Crystal	Symmetry	Method	Result
RbMgAlS3	Cmcm, orthorhombic	r2SCAN meta-GGA	electron effective mass m* 0.48 m_0
C12H14ClN5O2S	P-1, triclinic	HSE06 hybrid DFT	theoretical smallest direct gap 4.48 eV; theoretical E_gap with SO coupling 4.47 eV
K3NpV2Se6	C2/m, monoclinic	r2SCAN+rVV10	main component V_zz of the EFG tensor at V 2.37 ×10²¹ V/m²; η_Q(V) 0.16; V quadrupolar coupling magnitude 2.98 MHz; highest nuclear quadrupole resonance frequency of vanadium 0.636 MHz
Ag5F	Cmmm, orthorhombic	r2SCAN meta-GGA	orbital-resolved DOS at E_F for Ag 4d (eV⁻¹ per Ag atom) 0.041; orbital-resolved DOS at E_F for F 2p (eV⁻¹ per F atom) 0.086
LaMgCrSnO6	Pc	r2SCAN+U	B/G ratio 2.05; longitudinal elastic wave velocity (v_l) 6.95 km s⁻¹; shear sound velocity 3.78 km s⁻¹; mean acoustic wave velocity 4.22 km s⁻¹; Θ_D 554 K; κ_min 1.6 W m-1 K-1
C12H14N2O2S2	P-1	r2SCAN+rVV10	2p orbital population per N atom (occupied states) 3.7; occupied N 2p band center relative to the valence band maximum -6.16 eV; 3p orbital population per S atom (occupied states) 4.1; occupied S 3p band center relative to the valence band maximum -2.08 eV
AgBrCl6	P-1	r2SCAN+rVV10	mean Bader basin volume V_Bader of Ag 18.8 Å³; mean Bader basin volume V_Bader of Br 21.3 Å³; mean Bader basin volume V_Bader of Cl 27.0 Å³
Sr3TeS2	P-3m1, trigonal	r2SCAN+rVV10	energy spacing of the two uppermost valence bands 0.00 eV
PdPtZn3	Cmcm, orthorhombic	r2SCAN meta-GGA	mean Bader basin volume V_Bader of Pd 16.5 Å³; mean Bader basin volume V_Bader of Pt 19.6 Å³; mean Bader basin volume V_Bader of Zn 11.3 Å³
Mn2PaNbO8	P1, triclinic	r2SCAN+U	hole mass 13° off [1−10] 1.7 m_0; hole mass 17° off [110] 4.2 m_0; m_h at 8° to the (001) plane normal 9.7 m_0
Bi6AmO12	R-3, rhombohedral	r2SCAN meta-GGA	convex hull distance ΔE_hull 40 meV/atom; cohesive energy per atom 4.11 eV atom⁻¹; crystallographic density D_x 9.20 g cm⁻³; E_form (SOC) -1.376 eV atom⁻¹
Hf2AgIn	P4/mmm, tetragonal	r2SCAN meta-GGA	perceptual lightness L* 74; a* (CIELAB colour) 5; CIE 1976 b* coordinate 4; chroma (C*_ab) 6